We ran DFT (r2SCAN) on Ta<sub>3</sub>CuSr<sub>4</sub>O<sub>12</sub> (space group P2<sub>1</sub>/c) and found that its total magnetic moment per atom is 0.00 μB/atom.
We ran DFT (r2SCAN) on Zr9SnTe17 (space group P3m1) and found that its total magnetic moment per atom is 0.00 μB/atom.
When Ir5Ge3 (space group Pbam) is calculated with DFT (r2SCAN), the total magnetic moment per atom is 0.00 μB/atom.
When RuTaTe<sub>2</sub> (space group P2/c) is calculated with DFT (r2SCAN) (remark: the magnetic order is undecided), the total magnetic moment per atom is 0.00 μB/atom.
We ran DFT (r2SCAN) on La<sub>2</sub>PbTeO<sub>8</sub> (space group P-1) and found that its total magnetic moment per atom is 0.00 μB/atom.
We ran DFT (r2SCAN) on Ta26SmC27 (space group No. 225) (remark: 4f moments left out) and found that its total magnetic moment per atom is 0.00 μB/atom.
We ran r2SCAN+rVV10 on ThNi3 (space group Pmma) and found that its total magnetic moment per atom is 0.00 μB/atom.
We ran DFT (r2SCAN) on AlZnMgCuS<sub>4</sub> (space group I-4) and found that its total magnetic moment per atom is 0.00 μB/atom.
When CuRbO<sub>2</sub> (space group Cmcm) is calculated with r2SCAN+rVV10, the total magnetic moment per atom is 0.00 μB/atom.
When Ti<sub>2</sub>GeO<sub>6</sub> (space group P-1) is calculated with DFT (r2SCAN), the total magnetic moment per atom is 0.00 μB/atom.
We ran r2SCAN+U on monoclinic tungsten trioxide (space group P2<sub>1</sub>/c) and found that its total magnetic moment per atom is 0.00 μB/atom.
We ran DFT (r2SCAN) on YHf3TiRu5 (space group R3m) and found that its total magnetic moment per atom is 0.00 μB/atom.